Calculated properties

hydroxylated monoclinic ZrO2 (-111) with terminal OH, bridging OH and H2O densities of 2.3, 2.3 and 2.3 nm⁻² respectively, reaction O-H* + Si2Cl6 → O-Si(SiCl3)Cl2* + HCl (first ligand exchange; SiCl3 = trichlorosilyl), computational cell spanning 1.33 nm^2
functional: r2SCAN+rVV10
remark: other bonds change too; the saddle covers only a later part of the step
theoretical HOMO–LUMO gap of the thin slab at the TS (including surface states): 4.45 eV

Pd_3 cluster adsorbed on Ag(111), most stable isomer lying flat on the surface
functional: r2SCAN+rVV10
shortest Pd-Pd distance in the cluster: 2.71 Å
shortest adsorbate–Ag(surface) distance: 2.68 Å
Q_Bader of the cluster: -0.40 e
total Hirshfeld spin moment of the cluster: 0.0 μ_B
E_adh (vs. isolated cluster at its as-adsorbed geometry, positive if bound): 6.59 eV